First-principles data

formula, symmetry, functional, shear modulus [GPa], modulus of elasticity [GPa]
Au₃Ga₄La, P4/mmm, r²SCAN+rVV10, 24, 67
Tb3CuGa3, C2/m, r²SCAN, 46, 115